Simulation summary

Calculations on Ga3AlNAs3 (space group Pmm2) with HISS yield a computed width of the largest electronic gap close to E_F of 0.959 eV and a computed ε(lowest unoccupied) − ε(highest occupied) of 0.959 eV.
With rev-vdW-DF2, we obtain for a neutral B interstitial in HfZr3NbN5 (space group R3m) (30-atom cell, from the pure elements) (remark: doubtful: it includes the strain energy of another functional's geometry) a formation energy E_f of 4.0 eV.
With PBEsol, we obtain for Cr on the Ni site (Cr(Ni)) in L12 trinickel silicide (1 in 24) an electronic DOS in a window of about ±0.4 eV centered on the Fermi energy of 0.623 states/eV per atom, a spin polarization near E_F of -1.46 %, a net spin magnetisation per cell of 4.205 μ_B and a largest atomic spin magnetic moment of 2.233 μ_B.
Calculations on a sheet of Hf2TiS4Se2 (space group C2/m) (1 layer) with HSE06+D3 yield an average distance from each atom to its closest neighbor of 2.502 Å, a thickness between the outermost atoms of 3.122 Å, a cell parameter a of 3.594 Å and a b lattice parameter of 18.66 Å.